DFT results

| compound | symmetry | system | theory | relative contribution of titanium s orbitals to the Fermi-level density of states of an unsupported layer [%] | Ti d-orbital character of the states at E$_F$ in the freestanding monolayer [%] |
|---|---|---|---|---|---|
| CrTi3Se6S2 | C2/m | orbitals: Cr S Se Ti | r2SCAN+rVV10 | 0.00 | 21 |